Computed values

PBE gives CSi11 (space group C2) (remark: doubtful) an electron effective mass of 0.30 mₑ.
PBE gives FeMnO6SbSr (space group R3) (remark: doubtful: the gap is so narrow that the bands may be inverted) an electron effective mass of 1.61 mₑ.
PBE gives BiNbO6Pb2 (space group Pmm2) an electron effective mass of 0.56 mₑ.
PBE+D3(BJ) predicts that O2SnZn (space group P4mm) (remark: doubtful) has an electron effective mass of 0.32 mₑ.